La$_{2}$BiAs$_{3}$ (space group Imm2) by r2SCAN+rVV10 shifted to the HSE06 gap => onset of direct absorption at 10 per μm 1.04 eV
RbKPtC$_{2}$ (space group P3m1) by r2SCAN shifted to the HSE06 gap with spin–orbit coupling => onset of direct absorption at 10 per μm 1.86 eV, direct absorption at 589 nm 18 per μm
CsK$_{2}$CoO$_{2}$ (space group I4/mmm) by r2SCAN shifted to the HSE06 gap => onset of direct absorption at 10 per μm 3.84 eV
YTiO3 (space group Cc) by r2SCAN+U shifted to the HSE06 gap => onset of direct absorption at 10 per μm 2.45 eV
Na$_{3}$Cu$_{3}$P$_{2}$ (space group R$\bar{3}$m) by r2SCAN shifted to the HSE06 gap => onset of direct absorption at 10 per μm 1.89 eV, direct absorption at 589 nm 40 per μm
triclinic C14H11EuN2O11 (space group P-1, No. 2) by r2SCAN+rVV10 shifted to the HSE06 gap => onset of direct absorption at 10 per μm 5.28 eV
K$_{2}$PtC$_{2}$ (space group P$\bar{3}$m1) by r2SCAN shifted to the HSE06 gap with spin–orbit coupling => onset of direct absorption at 10 per μm 1.79 eV, direct absorption at 589 nm 19 per μm
Pa$_{2}$I$_{8}$Cl (space group C2/m) by r2SCAN+rVV10 shifted to the HSE06 gap => onset of direct absorption at 10 per μm 1.08 eV
Cr$_{2}$SeSBr$_{2}$ (space group Pmm2) by r2SCAN+rVV10 shifted to the HSE06 gap => onset of direct absorption at 10 per μm 1.78 eV
C$_{13}$H$_{15}$AlN$_{2}$ (space group P$\bar{1}$) by r2SCAN+rVV10 shifted to the HSE06 gap => onset of direct absorption at 10 per μm 4.61 eV
HgPu$_{2}$Br$_{6}$ (space group C2/m) by r2SCAN+rVV10 shifted to the HSE06 gap => onset of direct absorption at 10 per μm 4.31 eV
C40H16Br2N8O2 (space group C2) by r2SCAN+rVV10 shifted to the HSE06 gap => onset of direct absorption at 10 per μm 2.74 eV, direct absorption at 589 nm 4.3 per μm
CdFe2AsO4 (space group C2/c) by r2SCAN+U shifted to the HSE06 gap => onset of direct absorption at 10 per μm 0.93 eV, direct absorption at 589 nm 19 per μm
Rb2NpSnTe4 (space group P2/m) by r2SCAN+rVV10 shifted to the HSE06 gap => onset of direct absorption at 10 per μm 2.29 eV
KBS$_{3}$ (space group P2$_{1}$/c) by r2SCAN shifted to the HSE06 gap => onset of direct absorption at 10 per μm 4.70 eV, efficiency of an ideal solar cell 0.5 μm thick by direct absorption 0.7 %
apatite-type Ba$_{10}$(PO$_{4}$)$_{6}$S by r2SCAN shifted to the HSE06 gap => onset of direct absorption at 10 per μm 5.87 eV
Na$_{4}$Sn$_{4}$(C$_{2}$O$_{4}$)$_{3}$F$_{6}$ (space group P$\bar{1}$) by r2SCAN shifted to the HSE06 gap => onset of direct absorption at 10 per μm 4.83 eV
Cs$_{2}$Cu(SeO$_{3}$)$_{2}$ (space group C2/m) by r2SCAN shifted to the HSE06 gap => onset of direct absorption at 10 per μm 3.93 eV
Rb2Tl2Se2S (space group C2/m) by r2SCAN+rVV10 shifted to the HSE06 gap => onset of direct absorption at 10 per μm 0.99 eV
MnAuPaO$_{6}$ (space group P4$_{2}$nm) by r2SCAN+U shifted to the HSE06 gap => onset of direct absorption at 10 per μm 1.38 eV
C$_{18}$H$_{14}$O$_{3}$ (space group P$\bar{1}$) by r2SCAN+rVV10 shifted to the HSE06 gap => onset of direct absorption at 10 per μm 2.45 eV, direct absorption at 589 nm 6.8 per μm
Mg$_{30}$NiFeO$_{32}$ (space group P4/mmm) by r2SCAN+U shifted to the HSE06 gap => onset of direct absorption at 10 per μm 6.30 eV
V$_{3}$O$_{5}$F (space group P$\bar{1}$) by r2SCAN+U shifted to the HSE06 gap => onset of direct absorption at 10 per μm 1.39 eV
Bi$_{17}$W$_{3}$O$_{33}$ (space group P1) by r2SCAN+U shifted to the HSE06 gap => onset of direct absorption at 10 per μm 2.02 eV
Ce$_{3}$AgS$_{6}$ (space group Cmc2$_{1}$) by r2SCAN shifted to the HSE06 gap => onset of direct absorption at 10 per μm 1.34 eV
BaBiS$_{2}$F (space group P4/nmm) by r2SCAN shifted to the HSE06 gap with spin–orbit coupling => onset of direct absorption at 10 per μm 1.55 eV, direct absorption at 589 nm 39 per μm
Tl$_{2}$Pu$_{2}$HfSe$_{6}$ (space group C2/m) by r2SCAN+rVV10 shifted to the HSE06 gap => onset of direct absorption at 10 per μm 2.93 eV
FeTi(PO$_{4}$)$_{2}$ (space group P1) by r2SCAN+U shifted to the HSE06 gap => onset of direct absorption at 10 per μm 3.90 eV
CsLiPuO$_{3}$ (space group P2$_{1}$/m) by r2SCAN shifted to the HSE06 gap => onset of direct absorption at 10 per μm 3.39 eV
Hf$_{2}$MoO$_{6}$ (space group P$\bar{1}$) by r2SCAN+U shifted to the HSE06 gap => onset of direct absorption at 10 per μm 3.64 eV, direct absorption at 589 nm 6.1 per μm
TlPb$_{2}$NpBr$_{8}$ (space group P2/m) by r2SCAN+rVV10 shifted to the HSE06 gap => onset of direct absorption at 10 per μm 4.26 eV
LaBiOSe$_{2}$ (space group P4/nmm) by r2SCAN shifted to the HSE06 gap with spin–orbit coupling => onset of direct absorption at 10 per μm 1.01 eV